Computed values

With DFT-r2SCAN, we obtain for Mn2BeB2 (Cmmm, no. 65) a bulk modulus B0 of 156 GPa.
Calculations on MnFeB2 (Pmc2_1, no. 26) with DFT-r2SCAN yield a bulk modulus B0 of 192 GPa.